Simulation summary

According to DFT (PBEsol), Sc$_{2}$AuGa$_{3}$ in P3m1 (+5.4% [0001]/[11$\bar{2}$0] shear strain) has an average DOS within approximately ±0.2 eV of the Fermi level of 0.292 states/eV per atom, an energy difference ΔE with respect to the unstrained lattice of 11.09 meV atom⁻¹ and a shear stress of 3.641 GPa.

At the MACE-MPA-0 (machine-learned potential) level, AsOF in P4$_{1}$2$_{1}$2 shows a volume of 16 Å³/atom.

According to HSE06 hybrid DFT, SrLuF$_{5}$ in Immm has a calculated bandgap of 8.3 eV.

According to PET-OMat-S (machine-learned potential), CaZr$_{4}$N$_{5}$ in I4/m has a B$_{0}$ of 207 GPa.

According to r2SCAN meta-GGA, MnFe2PdNi2 in P4mm has a formation enthalpy of -0.1 eV per atom.

According to PET-MAD-S 1.6 (machine-learned potential), Mg$_{2}$Au$_{2}$Ga in Fdd2 has a B$_{0}$ of 68 GPa.

At the MS1 level, Lu2S3 in R-3m (+1% biaxial strain in the (0001) plane) shows a hole conductivity effective mass (directional harmonic mean) of 0.867 m_e.

At the PET-OMat-S (machine-learned potential) level, Co$_{2}$Pt$_{4}$AuPd in P4mm shows a volume of 15 Å³/atom.

At the r2SCAN meta-GGA level, Si$_{3}$C$_{4}$ in C2/m (+3% [100]/[010] shear strain) shows a conduction-band effective mass of 0.38 m_e.

At the WC level, Ti$_{2}$TaC in P6$_{3}$/mmc shows an average DOS within approximately ±0.2 eV of the Fermi level of 0.949 states/eV per atom.

At the PET-OMat-S (machine-learned potential) level, V4Pd5Pt3 in C2 shows a polycrystalline shear modulus in the Voigt-Reuss-Hill approximation of 84.50 GPa, a modulus of elasticity (Hill average) of 222.1 GPa, a Hill-averaged Poisson ratio of 0.314, an isotropic aggregate V$_{P}$ of 4.982 km/s, a transverse elastic wave velocity in the polycrystal of 2.593 km/s and a θ$_{D}$ from the mean sound velocity of 353.9 K.

According to HSE06 hybrid DFT, Ca$_{2}$SnO$_{4}$ in Pbam (-1.5% (001) biaxial strain) has a first-shell Ca bond distance (max.) of 2.746 Å and a strain perpendicular to the (001) plane of 0.905 %.